spinel Ga2ZnO4 by TM → heat of formation -1.9 eV/atom
α-SrSiO3 by r2SCAN meta-GGA → heat of formation -3.3 eV/atom; vs observed: formation enthalpy = -1633.9 kJ/mol, or -3.3868 eV/atom (298 K)
TaCoTe2 in P21/c by r2SCAN+rVV10 (remark: doubtful: it includes the strain energy of another functional's geometry) → heat of formation -0.3 eV/atom
monoclinic Cu2Ca2Si in C2/c, No. 15 by r2SCAN meta-GGA → heat of formation -0.3 eV/atom
BaIr2Sn2 in P4/nmm by r2SCAN meta-GGA → heat of formation -0.5 eV/atom
orthorhombic Al6Pd4NbHf5 in Amm2, No. 38 by mBEEF (remark: doubtful: it includes the strain energy of another functional's geometry) → heat of formation -0.6 eV/atom
Heusler AlCu2Ti by r2SCAN+D3(BJ) → heat of formation -0.3 eV/atom
tetragonal Sr4Sb2O in I4mm, No. 107 by SevenNet-0 (machine-learned potential) (remark: doubtful) → heat of formation -1.6 eV/atom